## monoclinic CoPdSi2 (P21)
PBEsol results
Debye temperature (elastic): 431.1 K

## monoclinic AsIn6P4Sb (Cm), (010) in-plane biaxial strain of -1.5%
r2SCAN results
strain energy E_s: 4.693 meV per atom
mean in-plane stress (negative in compression): -1.840 GPa